hydroxyl-covered wurtzite-type ZnO(0001) bearing 5.6 bridge-bonded OH groups per square nanometer, surface Zn atom (bonded to 3 O, and to N of the adsorbate; 1.2 Å below the adsorbate-free surface's top heavy atom; one of 2 alike) beside the adsorbed product of the step OH* + NH3 → NH2* + H2O, coverage = 0.92/nm2; HSE06 ΔSCF on r²SCAN+rVV10 geometries (remark: the slab has an unscreened polarization field; the slab's own field lowers the top's lines by roughly 0.2 eV against the substrate's; its calibration, in a metal, may not carry over; the product may have lower forms); Zn 2p3/2 core-level binding energy (CLBE, from the surface's pre-adsorption vacuum level, aligned to one measured peak) 1024.24 eV